Computed values

Ga2Mg2BaN4 (space group P4/m, No. 83), (130) face
functional: DFT (r2SCAN)
surface formation energy: 1.1 J/m^2

Hg3Cd8TcTe12 (space group P1), (111) surface
functional: r2SCAN+rVV10
surface formation energy: 0.4 J/m^2